First-principles data

Task: estimate the PBEsol ΔSCF on HSE06 geometries result for a Si atom (bonded to 1 H at 1.47 Å, 2 Si at 2.34 to 2.35 Å and 1 Ge at 2.39 Å; bonded to the added H; 1.5 Å into the Si0.75Ge0.25 from the Si0.75Ge0.25/SiO2 interface at the channel's upper face) at a Si vacancy with added 4 H (charge 0; 3.0 Å into the Si0.75Ge0.25 from the Si0.75Ge0.25/SiO2 interface at the channel's upper face) in a stack of HfO2/SiO2 on Si0.75Ge0.25(001) strained to Si (remark: atoms' shifts narrowly missed their lab check; one small model of the interface; the alloy is an ordered stand-in; the frozen core made Si's shifts 12% too large in test molecules).
Answer: shift in the silicon 2p core-electron binding energy from its mean inside the pristine Si$_{0.75}$Ge$_{0.25}$ -0.16 eV, Si 2p ΔBE (initial-state part, ref. mean BE inside Si$_{0.75}$Ge$_{0.25}$ without the defect) -0.49 eV and contribution of final-state effects to the silicon 2p XPS peak shift from the mean position inside the Si$_{0.75}$Ge$_{0.25}$ without the defect 0.33 eV

Task: estimate the r2SCAN ΔSCF result for a complex of Si incorporated on the Ge sublattice and Si incorporated on the Ge sublattice (Si$_\text{Ge}$–Si$_\text{Ge}$) in alpha-quartz germania in P3$_1$21, #152 (charge 0, atom: Si with 4 O at 1.62 to 1.63 Å, part of the defect) (remark: such values missed their lab check; the frozen core may make Si's shifts 10 to 20% too large).
Answer: Si 2p BE shift referenced to the silicon-on-germanium defect with charge 0 0.08 eV, initial-state component of the Si 2p XPS chemical shift, referenced to silicon substituting for germanium in the 0 charge state 0.03 eV and Si 2p XPS shift due to final-state effects (referenced to silicon substituting for germanium in the 0 charge state) 0.05 eV

Q: What does PBEsol ΔSCF on HSE06 geometries give for a Si atom (bonded to 1 H at 1.70 Å and 4 Si at 2.33 to 2.53 Å; bonded to the added H; 7.9 Å into the Si from the interface) at interstitial H (charge -1; 8.5 Å into the Si from the interface) in a stack of SiO$_2$ film on the Si(111) substrate (remark: atoms' shifts narrowly missed their lab check; one small model of the interface; the frozen core made Si's shifts 12% too large in test molecules)?
A: The Si 2p binding energy shift with respect to the same atom without the defect is -0.46 eV, the Si 2p initial-state shift referenced to the same atom without the defect is -0.47 eV and the Si 2p chemical shift due to final-state effects, relative to the same atom in the defect-free system is 0.01 eV.

Task: estimate the r2SCAN ΔSCF result for a complex of Ge incorporated on the Si sublattice and the C vacancy (Ge$_\text{Si}$–V$_\text{C}$) in 4H-silicon carbide (4H polytype, charge -2, on the C site with 4 Si at 1.89 Å and the Si site with 4 C at 1.89 to 1.90 Å, atom: Si with 3 C at 2.05 to 2.14 Å, 2 Si at 2.47 Å and 1 Ge at 2.55 Å, 1.3 Å from the defect) (remark: such values missed their lab check; the frozen core may make Si's shifts 10 to 20% too large).
Answer: silicon 2p core-electron binding energy minus its value at the same site in the defect-free lattice -1.31 eV, Si 2p binding energy minus its site-averaged value in the defect-free lattice -1.29 eV, initial-state component of the silicon 2p XPS chemical shift, referenced to the same crystallographic site in the defect-free host -0.77 eV and final-state contribution to the Si 2p core-level shift relative to the same site in the perfect crystal -0.54 eV

Task: estimate the PBEsol ΔSCF on r2SCAN geometries result for a complex of S incorporated on the As sublattice and Si incorporated on the Ga sublattice (S$_\text{As}$–Si$_\text{Ga}$) in gallium arsenide (charge 0, atom: Si with 3 As at 2.44 to 2.45 Å and 1 S at 3.10 Å, part of the defect) (remark: such values missed their lab check; one k-point can split like atoms by about 0.3 eV; the frozen core may make Si's shifts 10 to 20% too large; less sure, as charge may have moved towards the hole).
Answer: Si 2p BE shift referenced to the silicon-on-gallium defect with charge +1 -1.49 eV

Task: estimate the PBEsol ΔSCF on HSE06 geometries result for a Si atom (bonded to 1 H at 1.79 Å and 4 C at 1.89 to 1.93 Å; bonded to the added H; 6.4 Å into the 4H-SiC from the interface at the C face (000-1) of 4H-SiC) at interstitial H (charge -1; 7.0 Å into the 4H-SiC from the interface at the C face (000-1) of 4H-SiC) in a stack of atomistic model 3 of SiO$_2$ on the basal planes of 4H-SiC (remark: atoms' shifts narrowly missed their lab check; one small model of the interface; the frozen core made Si's shifts 12% too large in test molecules).
Answer: Si 2p binding energy shift with respect to the same atom without the defect -0.51 eV, Si 2p initial-state shift referenced to the same atom without the defect -0.46 eV and Si 2p chemical shift due to final-state effects, relative to the same atom in the defect-free system -0.05 eV

Q: What does r2SCAN ΔSCF on HSE06 geometries give for a Si atom (bonded to 4 O at 1.58 to 1.81 Å; 2.4 Å from the defect's centre; 4.5 Å into the amorphous SiO2 from the interface) at an O vacancy (charge +2; 2.9 Å into the amorphous SiO2 from the interface) in a stack of amorphous Al2O3 on amorphous SiO2 (remark: atoms' shifts narrowly missed their lab check; one small model of the interface; the frozen core made Si's shifts 12% too large in test molecules)?
A: The Si 2p binding energy shift with respect to the same atom without the defect is 2.71 eV.

Task: estimate the r2SCAN ΔSCF on HSE06 geometries result for a Si atom (bonded to 3 O at 1.59 to 1.71 Å and 1 N at 1.73 Å; 3.1 Å from the defect's centre; 0.9 Å into the amorphous SiO2 from the interface) at a Ga dangling bond (backed by three N) with added H (charge +2; 0.3 Å into the amorphous SiO2 from the interface) in a stack of SiO2 on GaN(1-100) (remark: atoms' shifts narrowly missed their lab check; one small model of the interface; the passivant doesn't stay bonded at the defect; a bond of the stack has broken; the defect has rebonded away from its first site; the frozen core made Si's shifts 12% too large in test molecules).
Answer: Si 2p binding energy shift with respect to the same atom without the defect 1.99 eV

Q: What does r2SCAN ΔSCF on HSE06 geometries give for a Si atom (bonded to 4 Si at 2.35 to 2.37 Å; 2.9 Å from the defect's centre; 7.6 Å into the Si0.75Ge0.25 from the interface) at interstitial H (charge -1; 7.7 Å into the Si0.75Ge0.25 from the interface) in a stack of commensurate Si on Si$_{0.75}$Ge$_{0.25}$(001) (remark: atoms' shifts narrowly missed their lab check; one small model of the interface; the frozen core made Si's shifts 12% too large in test molecules)?
A: The Si 2p binding energy shift with respect to the same atom without the defect is -0.28 eV.

Task: estimate the PBEsol ΔSCF on HSE06 geometries result for a Si atom (bonded to 4 Si at 2.35 to 2.37 Å; 2.4 Å from the defect's centre; 2.0 Å into the Si0.75Ge0.25 from the interface) at a Si vacancy (charge -1; spin moment 1 μB; 3.4 Å into the Si0.75Ge0.25 from the interface) in a stack of SiO$_2$/strained-Si$_{0.75}$Ge$_{0.25}$(001) (in-plane lattice constant of Si) (remark: atoms' shifts narrowly missed their lab check; one small model of the interface; the alloy is an ordered stand-in; the mean of any spin-split line; atoms move off their sites; a bond of the stack has broken; the defect has rebonded away from its first site; the frozen core made Si's shifts 12% too large in test molecules).
Answer: Si 2p binding energy shift with respect to the same atom without the defect -0.43 eV

Task: estimate the PBEsol ΔSCF on HSE06 geometries result for a Si atom (bonded to 4 O at 1.62 to 1.66 Å; 2.7 Å from the defect's centre; 4.4 Å into the amorphous SiO2 from the interface) at an O vacancy (charge +2; 6.2 Å into the amorphous SiO2 from the interface) in a stack of monoclinic-phase (001) HfO$_2$ on top of a-SiO$_2$ (remark: atoms' shifts narrowly missed their lab check; one small model of the interface; includes a wider rearrangement of the stack; atoms move off their sites; the frozen core made Si's shifts 12% too large in test molecules; not converged with the cell's size).
Answer: Si 2p binding energy shift relative to the average inside the defect-free amorphous SiO$_2$ 0.90 eV and Si 2p core-level shift in the initial-state approximation, relative to the average for atoms inside the amorphous SiO$_2$ in the absence of the defect 1.06 eV

Q: What does HSE06 ΔSCF give for a Si atom (bonded to 4 N at 1.69 to 1.81 Å; 1.7 Å from the defect's centre; 3.0 Å into the amorphous Si3N4 from the interface at the N face (000-1) of Al0.25Ga0.75N) at an N vacancy (charge +3; 4.0 Å into the amorphous Si3N4 from the interface at the N face (000-1) of Al0.25Ga0.75N) in a stack of Al$_{0.25}$Ga$_{0.75}$N capped with Si$_3$N$_4$ on its polar surfaces (remark: atoms' shifts narrowly missed their lab check; one small model of the interface; the frozen core made Si's shifts 12% too large in test molecules)?
A: The Si 2p binding energy shift with respect to the same atom without the defect is 2.14 eV.

Task: estimate the r2SCAN ΔSCF result for a complex of F incorporated on the O sublattice and La incorporated on the Zr sublattice (F$_\text{O}$–La$_\text{Zr}$) in zirconium silicate in I4$_1$/amd, #141 (charge 0, atom: Si with 3 O at 1.59 Å and 1 F at 1.65 Å, 1.7 Å from the defect) (remark: such values missed their lab check; the frozen core may make Si's shifts 10 to 20% too large).
Answer: ΔBE(Si 2p) vs. defect-free bulk 0.94 eV, initial-state Si 2p binding-energy shift with respect to the pristine crystal 0.80 eV and screening contribution to the Si 2p binding-energy shift with respect to the pristine crystal 0.14 eV

Task: estimate the r2SCAN ΔSCF on HSE06 geometries result for a Si atom (bonded to 3 N at 1.76 to 2.03 Å; 3.7 Å from the defect's centre; 5.4 Å into the amorphous Si3N4 from the other interface) at an N vacancy (charge -3; 5.8 Å into the amorphous Si3N4 from the interface) in a stack of SiO$_2$ film on Si$_3$N$_4$ (remark: atoms' shifts narrowly missed their lab check; one small model of the interface; atoms move off their sites; a lower structure may be missing; the frozen core made Si's shifts 12% too large in test molecules).
Answer: Si 2p binding energy shift with respect to the same atom without the defect -3.46 eV

Q: What does PBEsol ΔSCF on r2SCAN geometries give for a complex of F incorporated on the O sublattice and Si incorporated on the Y sublattice (F$_\text{O}$–Si$_\text{Y}$) in C-type yttria (charge -2, on the Y site with 6 O at 2.25 to 2.33 Å, atom: Si with 2 O at 1.77 to 1.79 Å, part of the defect) (remark: such values missed their lab check; the frozen core may make Si's shifts 10 to 20% too large)?
A: The Si 2p BE shift referenced to the silicon-on-yttrium defect with charge +1 is -3.51 eV.

Task: estimate the PBEsol ΔSCF on HSE06 geometries result for a Si atom (bonded to 3 O at 1.59 to 1.60 Å and 1 F at 1.61 Å; bonded to the added F; 3.4 Å into the amorphous SiO2 from the interface) at an O vacancy with added 2 F (charge 0; 1.8 Å into the amorphous SiO2 from the interface) in a stack of a-SiO$_2$ on a-InGaZnO$_4$ (model 2) (remark: atoms' shifts narrowly missed their lab check; one small model of the interface; the frozen core made Si's shifts 12% too large in test molecules).
Answer: Si 2p binding energy shift with respect to the same atom without the defect 1.02 eV, Si 2p initial-state shift referenced to the same atom without the defect 0.83 eV and Si 2p chemical shift due to final-state effects, relative to the same atom in the defect-free system 0.19 eV

Task: estimate the PBEsol ΔSCF on r2SCAN geometries result for O on P's site next to Si on In's site in zinc-blende InP in F-43m (charge 0, atom: Si with 1 O at 1.62 Å and 3 P at 2.28 to 2.37 Å, part of the defect) (remark: such values missed their lab check; one k-point can split like atoms by about 0.3 eV; the frozen core may make Si's shifts 10 to 20% too large).
Answer: Si 2p BE shift referenced to the silicon-on-indium defect with charge +1 -0.27 eV

Q: What does r2SCAN ΔSCF on HSE06 geometries give for a Si atom (bonded to 1 O at 1.65 Å and 3 Si at 2.37 to 2.49 Å; 1.3 Å from the defect's centre; 0.4 Å into the Si from the Si/SiO2 interface at the channel's upper face) at an O vacancy (charge 0; 0.1 Å into the amorphous SiO2 from the Si/SiO2 interface at the channel's upper face) in a stack of Hf$_{0.5}$Zr$_{0.5}$O$_2$/SiO$_2$/(001) Si heterostructure (remark: atoms' shifts narrowly missed their lab check; one small model of the interface; the frozen core made Si's shifts 12% too large in test molecules)?
A: The silicon 2p core-electron binding energy relative to its average inside the Si with the defect absent is 1.19 eV.

Task: estimate the HSE06 ΔSCF on r2SCAN geometries result for a complex of Si incorporated on the Zr sublattice and Si incorporated on the Zr sublattice (Si$_\text{Zr}$–Si$_\text{Zr}$) in m-zirconium dioxide (charge 0, atom: Si with 4 O at 1.65 to 1.67 Å, part of the defect) (remark: such values missed their lab check; the frozen core may make Si's shifts 10 to 20% too large).
Answer: Si 2p BE shift referenced to the silicon-on-zirconium defect with charge 0 -0.60 eV

Q: What does r2SCAN ΔSCF give for a complex of Si incorporated on the Al sublattice and Te incorporated on the As sublattice (Si$_\text{Al}$–Te$_\text{As}$) in aluminum arsenide (charge 0, atom: Si with 3 As at 2.41 Å and 3 Al at 2.93 to 2.94 Å, part of the defect) (remark: such values missed their lab check; one k-point can split like atoms by about 0.3 eV; the frozen core may make Si's shifts 10 to 20% too large; less sure, as charge may have moved towards the hole)?
A: The Si 2p BE shift referenced to the silicon-on-aluminum defect with charge +1 is -1.62 eV and the Si 2p XPS shift due to final-state effects (referenced to silicon substituting for aluminum in the +1 charge state) is -0.05 eV.

Q: What does HSE06 ΔSCF on r2SCAN geometries give for a complex of Mg incorporated on the B sublattice and Si incorporated on the B sublattice (Mg$_\text{B}$–Si$_\text{B}$) in h-boron nitride in P6$_3$/mmc, #194 (at the measured lattice, charge 0, atom: Si with 4 N at 1.61 to 2.00 Å, part of the defect) (remark: such values missed their lab check; the frozen core may make Si's shifts 10 to 20% too large)?
A: The Si 2p BE shift referenced to the silicon-on-boron defect with charge +1 is -1.49 eV.

Q: What does HSE06 ΔSCF give for a Si atom (bonded to 4 N at 1.69 to 1.81 Å; 1.7 Å from the defect's centre; 3.0 Å into the amorphous Si3N4 from the interface at the N face (000-1) of GaN) at an N vacancy (charge +3; 4.0 Å into the amorphous Si3N4 from the interface at the N face (000-1) of GaN) in a stack of GaN capped with Si$_3$N$_4$ on its polar surfaces (remark: atoms' shifts narrowly missed their lab check; one small model of the interface; the frozen core made Si's shifts 12% too large in test molecules)?
A: The Si 2p binding energy shift with respect to the same atom without the defect is 2.14 eV.

Task: estimate the HSE06 ΔSCF result for a Si atom (bonded to 3 O at 1.63 to 1.70 Å and 1 Al at 2.53 Å; bonded to the added Al; at the interface) at an O vacancy with 2 Al in place of Hf and Zr beside it (charge -2; 1.0 Å into the orthorhombic Hf0.5Zr0.5O2 from the interface) in a stack of amorphous SiO$_2$ with an orthorhombic Hf$_{0.5}$Zr$_{0.5}$O$_2$(100) overlayer (remark: atoms' shifts narrowly missed their lab check; one small model of the interface; the alloy is an ordered stand-in; the frozen core made Si's shifts 12% too large in test molecules).
Answer: Si 2p binding energy shift with respect to the same atom without the defect -2.01 eV

Task: estimate the r2SCAN ΔSCF on HSE06 geometries result for a Si atom (bonded to 1 B at 2.05 Å and 3 Si at 2.38 to 2.39 Å; bonded to the added B; 1.7 Å into the Si from the Si/SiO2 interface at the channel's upper face) at a Si dangling bond (backed by two Si and one O) with B in place of the Si (charge 0; 1.0 Å into the Si from the Si/SiO2 interface at the channel's upper face) in a stack of HfO$_2$/SiO$_2$/(001) Si heterostructure (remark: atoms' shifts narrowly missed their lab check; one small model of the interface; the frozen core made Si's shifts 12% too large in test molecules).
Answer: silicon 2p core-electron binding energy relative to its average inside the Si with the defect absent -0.14 eV